| Compound | Space group | Method | Distance to the next valence band [eV] |
|---|---|---|---|
| Ca3SnTe4 | P4/mmm | r2SCAN+rVV10 | 1.49 |
| C13H10CdCl2N6 | P-1 | r2SCAN+rVV10 | 0.00 |
| C16H8S4Se4 | P-1 | r2SCAN+rVV10 | 0.03 |
| CsNbCl6 | C2/c | r2SCAN+rVV10 | 0.00 |
| Bi5Al3Br12 | R-3c | r2SCAN+rVV10 | 0.00 |
| Ca2NiTiO6 | R-3 | r2SCAN+U | 0.07 |
| Na2CdSe2 | P3m1 | r2SCAN+rVV10 | 0.02 |
| Li3Pm2TbSe6 | C2/m | r2SCAN meta-GGA | 0.12 |
| KVBr2F4 | C2/m | r2SCAN+rVV10 | 0.27 |
| KNdSiSe4 | P21 | r2SCAN+rVV10 | 0.05 |
| Li3AtCl2 | Imm2 | r2SCAN meta-GGA | 0.93 |
| TbTm3(PO4)4 | Cm | r2SCAN meta-GGA | 0.02 |
| Ge3N4 | P31c | r2SCAN meta-GGA | 0.36 |
| Li2BeCl4 | Pnma | r2SCAN meta-GGA | 0.00 |
| Sr2(CN2)ICl | Cm | r2SCAN meta-GGA | 0.00 |
| CsRb2Ge2Cl7 | C2/m | r2SCAN+rVV10 | 0.57 |